Calculated properties

crystal & symmetry & method & remark & formation enthalpy [eV per atom] \\
\hline
tetragonal C2 Hf4 N5 Zr3 & I4mm & SevenNet-0 (machine-learned potential) & - & -1.56 \\
CdHgZn2Te4 & P-4m2 & PET-OMAD-S (machine-learned potential) & - & -0.32 \\
monoclinic Hf1 Lu1 N4 Sc3 & Cm & DFT (PBEsol) & - & -1.82 \\
rhombohedral Al2 Cu1 Ni1 & R3m & MACE-MPA-0 (machine-learned potential) & - & -0.11 \\
trigonal O6 Os1 Ru1 Sr1 & P312 & SevenNet-l3i5 (machine-learned potential) & - & -1.48 \\
Fe3Si4 & C2/m & hybrid DFT (HSE06) & doubtful: it includes the strain energy of another functional's geometry & 0.09 \\
Nb3Ir4Zn & P4/mmm & DFT (PBEsol) & - & -0.46 \\
tetragonal B2 Ir1 La1 Ru1 & I-4m2 & SG4 & - & -0.58 \\